First-principles data

SnSiGe2 [R3m] (+1% (10-10) biaxial strain) was studied in PW91, where its DOS near E_F (about ±0.2 eV) equals 0.041 states/eV per atom.